Task: estimate the SevenNet-0 (machine-learned potential) result for a neutral Mg vacancy defect (site 1 of 2) in triclinic MgSnSb (space group P1, no. 1) (24 atoms per supercell, pure elements as reference) (remark: doubtful).
Answer: formation energy 1.4 eV

Task: estimate the vdW-DF result for a neutral Ag self-interstitial in monoclinic La$_{2}$YAg (space group C2/m, no. 12) (32 atoms per supercell, pure elements as reference) (remark: doubtful: it includes the strain energy of another functional's geometry).
Answer: formation energy 0.4 eV

Q: What does MACE-MPA-0 (machine-learned potential) give for a neutral Ba vacancy defect (site 1 of 2) in trigonal Ba$_{3}$Sc$_{2}$ZrO$_{9}$ (space group P$\bar{3}$m1, no. 164) (30 atoms per supercell, pure elements as reference)?
A: The formation energy is 8.2 eV.

Q: What does DFT-r2SCAN give for a neutral Cu-on-Au antisite defect in cubic AuCu$_{7}$ (space group Fm$\bar{3}$m, no. 225) (in the copper-rich limit, using a cell of 32 atoms)?
A: The formation energy is 0.0 eV.